thermal ALD of Ni on Ni(111) from Ni(tmeda)Cl2, then AlH3(N(CH3)3), doses: 10 Pa for 2 s then 100 Pa for 10 s, with 5 s purges, tmeda: tetramethylethylenediamine | a mean-field microkinetic model on rev-vdW-DF2 (worse than guessing on published processes) (remark: this model missed its lab check; the model has no sink for the precursor's carbon, so any that stays limits growth; by-products leave only because the model's crowding weakens their binding; the cycles deposit an excess of the co-reactant's metal, off the film's composition, with solid C favoured; the co-reactant alone keeps depositing its own metal; the outcome rests on a by-product's vapour pressure, which is very unsure) | net per-cycle Ni growth at 200 °C: 0.17 atoms/nm²
thermal ALD of NiSi on Ni/Si-terminated NiSi(111) from Ni(EtCp)2, then SiH3CH3, doses: 10 Pa for 2 s then 100 Pa for 10 s, with 5 s purges | a mean-field microkinetic model on r2SCAN+rVV10//rev-vdW-DF2 (worse than guessing on published processes) (remark: this model missed its lab check; growth from the precursor alone may be false; the model has no sink for the precursor's carbon, so any that stays limits growth; no growth of NiSi, with solid SiC favoured; that may be false, as this functional puts deposition too far uphill) | net per-cycle Ni growth at 100 °C: 0.00 atoms/nm² | net per-cycle Si growth at 100 °C: 0.00 atoms/nm² | net per-cycle Ni growth at 400 °C: 0.00 atoms/nm² | net per-cycle Si growth at 400 °C: 0.00 atoms/nm²